With HSE06, we obtain for intermetallic Au2AgIn2Sn in P-4m2 (-2.25% equibiaxial strain in (001), other strain components zero) (remark: doubtful) an energy relative to the unstrained structure of 13.48 meV atom⁻¹.
Calculations on RbLiZnF6 in P312 (-0.75% uniaxial strain along [0001]) with PBEsol yield an energy relative to the unstrained structure of 0.085 meV atom⁻¹ and a uniaxial stress σ (positive in tension) of -0.203 GPa.
With CHGNet 0.3.0 (machine-learned potential), we obtain for ordered Ca0.25Sr0.75S in P4/mmm ((100)-plane biaxial strain: +3%) an energy relative to the unstrained structure of 9.141 meV atom⁻¹ and a mean biaxial stress (tension positive) of 1.808 GPa.
With PET-MAD-S 1.6 (machine-learned potential), we obtain for strontium hafnium lead oxide (Sr4HfPbO8) in P2/m (+2.25% [001]/[010] shear strain) an energy relative to the unstrained structure of 1.526 meV atom⁻¹ and a τ of 1.422 GPa.
With PET-OMat-S (machine-learned potential), we obtain for hexagonal CdS (under uniaxial strain of -1% in the [0001] direction) an energy relative to the unstrained structure of 0.523 meV atom⁻¹ and a uniaxial stress σ (positive in tension) of -0.623 GPa.
With LDA, we obtain for stannite ZnCu2GeSe4 (+1.8% [001]/[100] shear strain) an energy relative to the unstrained structure of 0.908 meV atom⁻¹ and a τ of 0.777 GPa.
Calculations on CdZn3Se4 in P-4m2 (+0.75% biaxial strain in the (110) plane) with MS-PBEl yield an energy relative to the unstrained structure of 1.119 meV atom⁻¹ and a mean biaxial stress (tension positive) of 0.698 GPa.
With N12, we obtain for ordered In0.8Ga0.2P0.6As0.4 in R3m (under uniaxial strain of +1.5% in the [11-20] direction) an energy relative to the unstrained structure of 1.508 meV atom⁻¹ and a uniaxial stress σ (positive in tension) of 1.322 GPa.